Computed values

TiC in Fm-3m, He trapped at a vacancy of Ti, He next to 5 Ti and 14 C, host C displaced off the lattice sites / r²SCAN / He vibrational energy ħω (lowest of three modes, frozen host lattice): 28 meV / ħω_2 of He in the frozen host (ω1 ≤ ω2 ≤ ω3): 32 meV / highest of the three localised-mode energies of helium (frozen host): 49 meV
Si2Zr in No. 63, He at a vacancy trap on the Zr sublattice, He in 10-fold Si coordination / r²SCAN / He vibrational energy ħω (lowest of three modes, frozen host lattice): 53 meV / ħω_2 of He in the frozen host (ω1 ≤ ω2 ≤ ω3): 55 meV / highest of the three localised-mode energies of helium (frozen host): 56 meV
Si2Ti in No. 63, He(i) center, He at its preferred site, with 5 Si in its coordination shell / r²SCAN / He vibrational energy ħω (lowest of three modes, frozen host lattice): 87 meV / ħω_2 of He in the frozen host (ω1 ≤ ω2 ≤ ω3): 89 meV / highest of the three localised-mode energies of helium (frozen host): 97 meV
Ni3Si in No. 221, He(i) center, energetically preferred site, He with 3 Ni and 1 Si neighbors / r²SCAN / He vibrational energy ħω (lowest of three modes, frozen host lattice): 63 meV / ħω_2 of He in the frozen host (ω1 ≤ ω2 ≤ ω3): 74 meV / highest of the three localised-mode energies of helium (frozen host): 74 meV